* trigonal TaBS (P-3m1, trigonal): r2SCAN+rVV10 V/N 14.0 Å^3/atom
* monoclinic MgZnSi2O6 (C2/c, monoclinic): r2SCAN V/N 10.9 Å^3/atom